First-principles data

| formula | symmetry | system | theory | remark | result |
|---|---|---|---|---|---|
| PtAcI | - | neutral Ac monovacancy (VAc) in a sheet, 24 atoms per supercell | r2SCAN+rVV10 | doubtful | net spin moment of the cell 0.310 μB; largest spin moment on one atom 0.041 μB |
| In₂La₆CN | Fm-3m | - | PBEsol | - | density of states within about 0.4 eV of the Fermi level 0.646 states/eV per atom; energy of mixing from La3InN and La3InC in the Pm-3m structure -0.167 meV/atom |
| CuSr₂(010) slab | C2/m | 6.4 Å thick film | PBEsol | - | surface energy 0.6 J/m2 |
| NiRh₈(110) slab | I4/mmm | 16.9 Å thick film | r2SCAN+rVV10 | - | work function 5.2 eV |
| Sn₂GaTi₆ | P31m | neutral Ga-on-Sn antisite (GaSn), 27-atom supercell, referenced to the pure elements | SCAN+rVV10 | doubtful: it includes the strain energy of another functional's geometry | defect formation energy 0.1 eV |
| Al₃CuRu₂(010) slab | Cmmm | 18.7 Å thick film | HSE06 | - | work function 4.8 eV |
| MnLi₂Br₅ | Cm | substitutional Ge on the Mn site (GeMn), on 1 of 4 sublattice sites | PBEsol | doubtful: the moment doesn't fit the electron count, so bands are partly filled on this k-mesh | theoretical widest gap near the Fermi level 0.344 eV; theoretical gap between filled and empty levels 0.000 eV |
| In₂PdSc(001) slab | Cmcm | 10.9 Å thick film | r2SCAN | - | surface energy 1.3 J/m2 |
| Al₄In₃ScN₈ | P3m1 | substitutional Cd on the Al site (CdAl) (site 2 of 4), x_Cd = 8.33% | HSE06 | - | theoretical widest gap near the Fermi level 1.744 eV; theoretical gap between filled and empty levels 0.000 eV |
| Hg₂ZnSnS₄ | P-42m | - | HSE06 | - | energy of formation -0.3 eV/atom |
| SnHfTe₄ | P3m1 | substitutional Bi on the Te site (BiTe) (site 3 of 4), on 1 of 16 sublattice sites | r2SCAN | doubtful: it includes the strain energy of another functional's geometry | substitution energy 1.9 eV |
| Al₆Ni₃NbTa₂ | Cm | neutral Nb-on-Al antisite (NbAl) (site 3 of 6), 36 atoms per supercell | r2SCAN | - | density of states within about 0.4 eV of the Fermi level 0.613 states/eV per atom |